Simulation summary

* Mg6Ni16As7 [Fm-3m], (110) surface, no spin: DFT (r2SCAN) surface energy 1.29 J/m2